Computed values

DFT-PBEsol predicts that Mn incorporated on the Ru sublattice (Mn_Ru) (site 2 of 2) in orthorhombic Ru₂Si in Pnma (substituted fraction x = 1/16) has a density of states within about 0.4 eV of the Fermi level of 0.783 states/eV per atom, a spin polarisation near the Fermi level of -0.50 %, a net spin moment of the cell of 2.229 μB and a largest spin moment on one atom of 2.387 μB.
DFT-HSE06 predicts that hexagonal Co₆BSi₂ in P6̄2m (remark: doubtful: the run may have ended in a false, metastable or unconverged electronic or spin state) has a density of states within about 0.4 eV of the Fermi level of 0.292 states/eV per atom and a spin polarisation near the Fermi level of -52.75 %.
DFT-HSE06 gives a neutral Ag interstitial in Mg5RhAg in P4/mmm (28-atom cell) a density of states within about 0.4 eV of the Fermi level of 0.348 states/eV per atom.
DFT-r2SCAN gives neutral antisite Ta on the As sublattice (Ta_As) (next to 1 As, 1 Mo, 2 Ta and 1 W) in monoclinic TaW₂MoAs₆ in Cm (supercell of 30 atoms) a density of states within about 0.4 eV of the Fermi level of 0.386 states/eV per atom.
HSE06+D3(BJ) gives neutral antisite Se on the Sn sublattice (Se_Sn) (site 4 of 4) in trigonal Sn₄S₆SeTe in P3m1 (supercell of 36 atoms) a density of states within about 0.4 eV of the Fermi level of 0.120 states/eV per atom.
SCAN+rVV10 gives Mo3Al2C in P4132 a density of states within about 0.4 eV of the Fermi level of 0.625 states/eV per atom.
DFT-HSE06 gives P substituting for As in lautite (CuAsS) in Pnma (1 in 16) a density of states within about 0.4 eV of the Fermi level of 0.016 states/eV per atom.
DFT-HSE06 predicts that Pd7Ag in Fm-3m has a density of states within about 0.4 eV of the Fermi level of 0.935 states/eV per atom.
DFT-PBEsol gives monoclinic TiRu₂IrCo₄ in C2/m a density of states within about 0.4 eV of the Fermi level of 1.273 states/eV per atom.
DFT-PBEsol predicts that a neutral Ru vacancy (V_Ru) (site 2 of 2) in tetragonal Sc₅Ru₄Ga in P4/mmm (supercell of 40 atoms) has a density of states within about 0.4 eV of the Fermi level of 0.671 states/eV per atom.
AM05 gives cubic CdNi₃O₄ in Pm3̄n a density of states within about 0.4 eV of the Fermi level of 0.451 states/eV per atom.
DFT-HSE06 predicts that B incorporated on the N sublattice (B_N) (next to 1 Mo and 5 Ta) in monoclinic Ta₃MoN₄ in P2/m (substituted fraction x = 1/16) has a density of states within about 0.4 eV of the Fermi level of 0.251 states/eV per atom.